Computed values

1. manganese nitride MnN in I4/mmm, no. 139, gallium incorporated on the manganese sublattice, 1 of 16 replaced: AM05 average DOS within approximately ±0.4 eV of the Fermi level 0.531 states/eV per atom, spin polarization near the Fermi level -3.98 %, net μ_spin per cell 3.357 Bohr magnetons, largest single-site spin moment (m_max) 2.939 Bohr magnetons
2. Cr3Si-type Nb3Si, manganese incorporated on the niobium sublattice, 1 of 24 replaced: HISS (remark: doubtful: the cells may differ in a second way, such as a distortion that only some of them made, so their differences needn't come from the stated change) average DOS within approximately ±0.4 eV of the Fermi level 0.696 states/eV per atom
3. yttrium nickel copper silicide YNiCuSi2 in I-4m2, no. 119, neutral copper self-interstitial, periodic cell with 25 atoms: mBEEF average DOS within approximately ±0.4 eV of the Fermi level 0.352 states/eV per atom
4. barium iridium oxide BaIrO5 in P-1, no. 2, ruthenium incorporated on the iridium sublattice, 1 of 4 replaced: DFT (PBEsol) average DOS within approximately ±0.4 eV of the Fermi level 0.491 states/eV per atom
5. Ta2Ru3 intermetallic in I4/mmm, no. 139: DFT (PBEsol) average DOS within approximately ±0.4 eV of the Fermi level 0.698 states/eV per atom
6. hafnium niobium aluminum carbide Hf4Nb2Al3C3 in C2/c, no. 15, neutral missing carbon atom (site 2 of 2), periodic cell with 24 atoms: AM05 average DOS within approximately ±0.4 eV of the Fermi level 0.509 states/eV per atom
7. strontium scandium iridium germanide Sr2ScIr4Ge3 in P-4m2, no. 115: r2SCAN meta-GGA average DOS within approximately ±0.4 eV of the Fermi level 0.432 states/eV per atom
8. D019 WCo3 in P6_3/mmc, no. 194, antimony incorporated on the cobalt sublattice, 1 of 18 replaced: r²SCAN+rVV10 average DOS within approximately ±0.4 eV of the Fermi level 0.650 states/eV per atom, spin polarization near the Fermi level 12.55 %, net μ_spin per cell 9.852 Bohr magnetons, largest single-site spin moment (m_max) 1.075 Bohr magnetons
9. ScMnAl intermetallic in Imma, no. 74, neutral scandium-on-aluminum antisite, periodic cell with 36 atoms: r²SCAN+rVV10 average DOS within approximately ±0.4 eV of the Fermi level 0.922 states/eV per atom, spin polarization near the Fermi level -39.18 %, net μ_spin per cell 28.1 Bohr magnetons, largest single-site spin moment (m_max) 2.998 Bohr magnetons
10. Sr3Pd intermetallic in Cmcm, no. 63: HSE06 hybrid DFT average DOS within approximately ±0.4 eV of the Fermi level 0.596 states/eV per atom
11. hafnium niobium carbide Hf6NbC7 in R-3m, no. 166, neutral missing hafnium atom (site 1 of 3), periodic cell with 42 atoms: DFT (PBEsol) average DOS within approximately ±0.4 eV of the Fermi level 0.219 states/eV per atom
12. nickel aluminum oxide NiAl2O4 in I4_1/amd, no. 141, scandium incorporated on the aluminum sublattice, 1 of 8 replaced: N12 average DOS within approximately ±0.4 eV of the Fermi level 0.329 states/eV per atom, spin polarization near the Fermi level -99.10 %, net μ_spin per cell 8 Bohr magnetons, largest single-site spin moment (m_max) 1.532 Bohr magnetons